1. gamma-Li3PS4, sulfur-site antimony (SbS) (site 1 of 3), 1 out of 16: mTASK cell spin magnetic moment 0.997 μB, largest local spin magnetic moment μ_spin 0.376 μB
2. tetragonal SrTiO3 (space group I4/mcm, tetragonal), oxygen-site fluorine (FO) (6-fold site), 1 out of 24: DFT-HSE06 (remark: doubtful) cell spin magnetic moment 0.500 μB, largest local spin magnetic moment μ_spin 0.055 μB